First-principles data

| Crystal | Theory | Change in stacking fault energy per unit solute concentration [mJ/m² per at.%] | Solute-free stacking fault energy [mJ/m²] | Excess volume per solute atom [Å³] |
|---|---|---|---|---|
| Cu solute in Ti | DFT (r2SCAN) | -7.668 | 349.498 | -6.512 |
| Nb solute in Au | DFT (r2SCAN) | 0.891 | 32.428 | 0.650 |
| Ir solute in Au | DFT (r2SCAN) | 6.148 | 32.428 | -3.824 |
| Zr in Ti | DFT (r2SCAN) | -3.190 | 349.498 | 6.159 |